DFT results

At the ωB97X-D3(BJ) level, the precursor complex for gas-phase protolysis, MoO2I2 + HN(CH3)2 → MoO2(N(CH3)2)I + HI (S = 0) shows a scissile Mo–I bond distance of 2.70 Å, a Mayer bond order of the Mo–I bond broken in the reaction of 0.96, a scissile H–N bond distance of 1.02 Å, a Mayer bond order of the H–N bond broken in the reaction of 0.94, a Mo-N internuclear distance for the bond formed in going from reactants to products of 2.29 Å and a Mayer bond order (MBO) of the Mo–N bond created during the reaction of 0.45.